Calculated properties

Ti6Ni7Ga16 (Fm-3m), neutral Ni vacancy (site 1 of 2), 29-atom cell, from the pure elements
functional: optB88-vdW
remark: doubtful: it includes the strain energy of another functional's geometry
ΔE_f: 0.74 eV

MgRuO3 (R3c)
functional: hybrid DFT (HSE06)
highest spin magnetic moment among all atomic sites: 1.530 μ_B